According to r2SCAN, a Ga atom (bonded to 5 O; to 4 O without the defect; 2.67 Å from the defect) at interstitial H (charge +1; as a hydroxyl; nearest metals Ga at 2.4 Å, Zn at 2.4 Å, Ga at 2.7 Å, Ga at 2.7 Å and Zn at 2.9 Å) in a-GaZnO (Ga:Zn = 1:1) (remark: not checked against measurements; a learned potential made the glass; includes a lasting rearrangement of the glass; without the cell's charged background, about 0.2 eV higher per unit of positive charge; with the core hole its sign may differ) has an initial-state Ga 1s core-level shift (CLS) from the mean Ga binding energy in the defect-free film of 0.21 eV and an initial-state contribution to the Ga 1s binding energy shift, referenced to the same atom with no defect present of 0.17 eV.
According to rev-vdW-DF2//r2SCAN+rVV10, the reaction Hf(acac)* + 3 F* → Hf vacancy + HfF3(acac)(g) at a top Hf atom (originally bonded to 6 F) on HfF4(-111) (1.78 nm² cell) (remark: not checked against measurements) has an energy change on desorption of the etch product of 2.85 eV.